Calculated properties

* monoclinic HfO2 (space group P21/c), N on O's site next to Sc on Hf's site, charge +1, spin 1/2, on the O site with 3 Hf at a mean 2.08 Å, about C1 symmetry, nucleus: Hf with 6 O at 2.05 to 2.24 Å and 1 N at 2.22 Å, 2.22 Å from the atom with the most spin: DD-PBE0 on HSE06 geometries ∫(ρ↑ − ρ↓) dV over the atom's Voronoi cell -0.004 electrons